DFT results

r2SCAN gives CaPd2Sb [R-3m] a N(E) within ~0.2 eV of EF of 0.428 states/eV per atom, a mean Fermi speed of 6.377 10⁵ m/s, a direction-averaged Drude plasma frequency of 5.184 eV, a Drude ħω_p (ab-plane component) of 6.039 eV, a ρ × λ (directional average) of 14.19 10⁻¹⁶ Ω m² and a resistivity–mean free path product in the basal plane of 11.12 10⁻¹⁶ Ω m².
rMS-RPBEl gives 3R-niobium disulfide a N(E) within ~0.4 eV of EF of 0.701 states/eV per atom.
r2SCAN gives monoclinic Na₂Li₂HfO₄ [C2/m, no. 12] a unit-cell parameter a of 10.94 Å, a unit-cell edge length b of 3.198 Å, a cell parameter along the c axis of 7.749 Å, a density ρ of 4.688 g cm⁻³, a mean nearest-neighbor separation of 2.043 Å and an angle between the a and c axes of the conventional cell of 127.8 degrees.
r2SCAN gives Zn4InGaO7 [P63/mmc] (-3.6% biaxial strain in the (11-20) plane, other dimensions held) a lowest optical phonon frequency at Γ (imaginary shown as negative) of 19.91 cm⁻¹, an average high-frequency dielectric constant of 4.016 and a direction-averaged n(0) of 2.004.
PBEsol+D3(BJ) predicts that monoclinic CuCl₃ [C2/m, no. 12] (ε_[001] = -3.6%, uniaxial) has a largest single-site spin moment (m_max) of 0.639 μ_B.
BLYP predicts that Rb2NaRhH6 [P-3m1] has an average high-frequency dielectric constant of 2.695, a direction-averaged n(0) of 1.642 and a birefringence (ne − no) of -0.033.
PET-OMAD-S (machine-learned potential) predicts that ZrPtSn [F-43m] (-3% uniaxial strain along [001]) has a strain-induced change in total energy of 8.772 meV per atom and a uniaxial stress (+ tensile, − compressive) of -4.550 GPa.
r2SCAN+D3(BJ) gives monoclinic Ti₂SnPtSe₈ [P2/m, no. 10] a N(E) within ~0.4 eV of EF of 0.264 states/eV per atom and an ω_max(Γ) of the simulation cell of 298.2 cm⁻¹.